compound  case  method  remark  result
amorphous Zr–O (33.3 at.% Zr and 66.7 at.% O)  vacant Zr site, avg. over sites  hybrid DFT (HSE06)  this method missed its lab check; a learned potential made the glass; only 1 of 6 sites gave a value  vertical level above valence band (charge -3 to -2) 0.30 eV; vertical level below conduction band (charge -3 to -2) 4.94 eV
amorphous HfSiO4  Pb on Hf's site, mean over sites  hybrid DFT (HSE06)  this method missed its lab check; a learned potential made the glass; only 3 of 6 sites gave a value  vertical level above valence band (charge +1 to 0) 2.08 eV; vertical level below conduction band (charge +1 to 0) 3.84 eV
amorphous Al–O (40 at.% Al and 60 at.% O)  Ce dopant on an Al site, avg. over sites  hybrid DFT (HSE06)  this method missed its lab check; a learned potential made the glass  vertical level above valence band (charge +1 to 0) 3.86 eV; vertical level below conduction band (charge +1 to 0) 1.61 eV; vertical level above valence band (charge 0 to +1) 1.11 eV; vertical level below conduction band (charge 0 to +1) 4.36 eV
amorphous Ta–O (28.6 at.% Ta and 71.4 at.% O)  S dopant on a Ta site, avg. over sites  hybrid DFT (HSE06)  this method missed its lab check; a learned potential made the glass; often inside a band  vertical level above valence band (charge 0 to +1) 0.11 eV; vertical level below conduction band (charge 0 to +1) 4.78 eV
amorphous Ge–O (33.3 at.% Ge and 66.7 at.% O)  Si dopant on a Ge site, avg. over sites  hybrid DFT (HSE06)  this method missed its lab check; a learned potential made the glass; only 2 of 6 sites gave a value  vertical level above valence band (charge +1 to 0) 1.62 eV; vertical level below conduction band (charge +1 to 0) 3.66 eV
amorphous Hf–O (33.3 at.% Hf and 66.7 at.% O)  Ag dopant on a Hf site, avg. over sites  hybrid DFT (HSE06)  this method missed its lab check; a learned potential made the glass; only 3 of 6 sites gave a value  vertical level above valence band (charge -1 to 0) 0.16 eV; vertical level below conduction band (charge -1 to 0) 5.46 eV
amorphous Al–Hf–O (25 at.% Al, 12.5 at.% Hf and 62.5 at.% O)  Nb dopant on a Hf site, avg. over sites  hybrid DFT (HSE06)  this method missed its lab check; a learned potential made the glass  vertical level above valence band (charge +1 to 0) 4.90 eV; vertical level below conduction band (charge +1 to 0) 0.83 eV; vertical level above valence band (charge 0 to +1) 2.31 eV; vertical level below conduction band (charge 0 to +1) 3.42 eV; vertical level above valence band (charge -1 to 0) 3.18 eV; vertical level below conduction band (charge -1 to 0) 2.55 eV
amorphous Si3N4  Se on N's site, mean over sites  hybrid DFT (HSE06)  this method missed its lab check in oxides; a learned potential made the glass; only 3 of 6 sites gave a value  vertical level above valence band (charge +1 to 0) 3.47 eV; vertical level below conduction band (charge +1 to 0) 0.70 eV
amorphous In–Ga–Zn–O (14.3 at.% In, 14.3 at.% Ga, 14.3 at.% Zn and 57.1 at.% O)  P dopant on an O site, avg. over sites  hybrid DFT (HSE06)  this method missed its lab check; a learned potential made the glass  vertical level above valence band (charge 0 to +1) 0.64 eV; vertical level below conduction band (charge 0 to +1) 2.07 eV; vertical level above valence band (charge -1 to 0) 0.90 eV; vertical level below conduction band (charge -1 to 0) 1.79 eV
amorphous Y–O (40 at.% Y and 60 at.% O)  Sr dopant on an Y site, avg. over sites  hybrid DFT (HSE06)  this method missed its lab check; a learned potential made the glass  vertical level above valence band (charge 0 to -1) 2.84 eV; vertical level below conduction band (charge 0 to -1) 2.38 eV
amorphous Al–Si–O (25 at.% Al, 12.5 at.% Si and 62.5 at.% O)  As dopant on an Al site, avg. over sites  hybrid DFT (HSE06)  this method missed its lab check; a learned potential made the glass; HSE06 spreads holes too much in silica; often inside a band  vertical level above valence band (charge +1 to +2) -0.12 eV; vertical level below conduction band (charge +1 to +2) 5.85 eV
amorphous Sc–O (40 at.% Sc and 60 at.% O)  Si dopant on a Sc site, avg. over sites  hybrid DFT (HSE06)  this method missed its lab check; a learned potential made the glass; only 1 of 6 sites gave a value  vertical level above valence band (charge 0 to +1) 1.96 eV; vertical level below conduction band (charge 0 to +1) 3.70 eV; vertical level above valence band (charge 0 to -1) 5.29 eV; vertical level below conduction band (charge 0 to -1) 0.38 eV